- a free-standing (001) film of 6 cation layers cut from polar orthorhombic (Pca21) HfO2, polar axis c, 1×2 cell, with 3 × (F⁻ added on the positive face and O replaced by F on the negative face) per 52 Å² cell: HSE06 on r2SCAN+rVV10 geometries (remark: not checked against measurements; it may have no barrier to the lower form; only metastable) E_vac at the face with positive polarisation charge referenced to E_vac at the face with negative polarisation charge -0.58 eV